Ni2WO5 (P-1) by r2SCAN+rVV10 -> largest local moment 1.62 μ_B, μ_0M_s 0.00 T, lowest energy among non-FM spin configurations, referenced to FM -32 meV per magnetic atom
YInN2 (P3m1) by r2SCAN -> largest local moment 0.26 μ_B, μ_0M_s 0.01 T, unsigned degree of spin polarisation at EF 63 %, lowest energy among non-FM spin configurations, referenced to FM 6 meV per magnetic atom
RuTaO5 (P-1) by r2SCAN+rVV10 -> largest local moment 1.07 μ_B, μ_0M_s 0.00 T
ScCr2Si2 (I4/mmm) by r2SCAN -> largest local moment 2.65 μ_B, μ_0M_s 0.00 T, unsigned degree of spin polarisation at EF 0.00 %, lowest energy among non-FM spin configurations, referenced to FM -397 meV per magnetic atom
ScMoFeRu3Ga2 (Cmme) by PBEsol (remark: the magnetic order is undecided) -> largest local moment 0.34 μ_B, μ_0M_s 0.04 T, unsigned degree of spin polarisation at EF 36 %, lowest energy among non-FM spin configurations, referenced to FM 1 meV per magnetic atom
La2PtGe2 (I41md) by r2SCAN -> largest local moment 0.09 μ_B, μ_0M_s 0.02 T, unsigned degree of spin polarisation at EF 10 %
MnFe2O4 (Imma) by r2SCAN+U -> largest local moment 4.09 μ_B, μ_0M_s 0.76 T, lowest energy among non-FM spin configurations, referenced to FM -282 meV per magnetic atom [observed: MnFe2O4 (Fd-3m): saturation magnetisation = 0.515 T (298 K); MnFe2O4 (spinel, Fd-3m): ordered moment = 4.6 μB (for Mn, 4.2 K, tetrahedral A-site average, about 81% Mn, rest Fe, neutron diffraction)]
Fe14CoGe (Cmmm) by r2SCAN -> largest local moment 2.82 μ_B, μ_0M_s 2.39 T, unsigned degree of spin polarisation at EF 39 %, lowest energy among non-FM spin configurations, referenced to FM 98 meV per magnetic atom
MnCo2Ir (P4/nmm) by r2SCAN -> largest local moment 3.51 μ_B, μ_0M_s 1.86 T, unsigned degree of spin polarisation at EF 23 %, lowest energy among non-FM spin configurations, referenced to FM 29 meV per magnetic atom
Fe2W2O9 (Cmc21) by r2SCAN+U -> largest local moment 3.68 μ_B, μ_0M_s 0.00 T, lowest energy among non-FM spin configurations, referenced to FM -173 meV per magnetic atom
VF3 (R-3c) by r2SCAN+U -> largest local moment 1.54 μ_B, μ_0M_s 0.47 T, lowest energy among non-FM spin configurations, referenced to FM 4 meV per magnetic atom
InTaF3 (Cmcm) by r2SCAN (remark: the magnetic order is undecided) -> largest local moment 0.20 μ_B, μ_0M_s 0.10 T, unsigned degree of spin polarisation at EF 45 %
Mn2Be17 (R-3m) by r2SCAN -> largest local moment 3.20 μ_B, μ_0M_s 0.39 T, unsigned degree of spin polarisation at EF 36 %, lowest energy among non-FM spin configurations, referenced to FM 143 meV per magnetic atom
TiTa3S6 (P6322) by r2SCAN+rVV10 (remark: the magnetic order is undecided) -> largest local moment 0.79 μ_B, μ_0M_s 0.07 T, unsigned degree of spin polarisation at EF 82 %, lowest energy among non-FM spin configurations, referenced to FM 0.0 meV per magnetic atom
Mo12Fe12C5 (F-43m) by r2SCAN -> largest local moment 2.81 μ_B, μ_0M_s 1.01 T, unsigned degree of spin polarisation at EF 10 %, lowest energy among non-FM spin configurations, referenced to FM 15 meV per magnetic atom
YMnGa (P4/nmm) by r2SCAN -> largest local moment 3.85 μ_B, μ_0M_s 0.00 T, unsigned degree of spin polarisation at EF 0.00 %, lowest energy among non-FM spin configurations, referenced to FM -210 meV per magnetic atom